DFT-r2SCAN predicts that a neutral B vacancy in B7Fe2 [Pbam, orthorhombic] (site 4h at 0.05 0.87 0.5, B-rich) has an unrelaxed defect formation energy of 1.52 eV and a Δμ_tot of 0.3 Bohr magnetons.
r²SCAN+rVV10 predicts that a neutral H vacancy in CaB2O(OH)6·2H2O [P-1, triclinic] (site 2i at 0.4 0.42 0.45, H-rich) has an unrelaxed defect formation energy of 3.06 eV and a Δμ_tot of 1 Bohr magnetons.
DFT-r2SCAN gives a neutral La vacancy in La2Zn6Ge3 [P-62m] (La-rich) an unrelaxed defect formation energy of 3.82 eV.
DFT-r2SCAN predicts that a neutral Zn vacancy in Au3Zn (R2) (Zn-rich) has an unrelaxed defect formation energy of 0.89 eV.
DFT-r2SCAN predicts that a neutral Cu vacancy in stannite-type Cu2GeSe4Zn (Cu-rich) has an unrelaxed defect formation energy of 0.38 eV.
r²SCAN+rVV10 predicts that a neutral Se vacancy in PbSe2 [I4/mcm, tetragonal] (Se-rich) has an unrelaxed defect formation energy of 1.21 eV and a Δμ_tot of 0.0 Bohr magnetons.
DFT-r2SCAN predicts that a neutral Cl vacancy in Cl3O6Pr3U [P6_3/m, hexagonal] (Cl-rich) has an unrelaxed defect formation energy of 3.45 eV and a net magnetic moment change without the 4f contribution of 1 Bohr magnetons.
r²SCAN+rVV10 predicts that a neutral P vacancy in Ba3P4Sn2 [P2_1/c, monoclinic] (site 4e at 0.49 0.2 0.79, P-rich) has an unrelaxed defect formation energy of 1.88 eV and a Δμ_tot of 1 Bohr magnetons.
DFT-r2SCAN gives a neutral Y vacancy in FeGe3Ir4Y2 [P-4m2, tetragonal] (Y-rich) an unrelaxed defect formation energy of 4.50 eV and a Δμ_tot of 0.0 Bohr magnetons.
r²SCAN+rVV10 gives a neutral Cu vacancy in BaCuSb [P6_3/mmc, hexagonal] (Cu-rich) an unrelaxed defect formation energy of 0.33 eV and a Δμ_tot of 0.0 Bohr magnetons.
r²SCAN+rVV10 predicts that a neutral Se vacancy in Se3Sr [P-42_1m, tetragonal] (site 4e at 0.2 0.7 0.49, Se-rich) has an unrelaxed defect formation energy of 1.32 eV and a Δμ_tot of 0.0 Bohr magnetons.
DFT-r2SCAN predicts that a neutral Ag vacancy in AgCuGa2O4 [P-6m2, hexagonal] (Ag-rich) has an unrelaxed defect formation energy of 0.46 eV.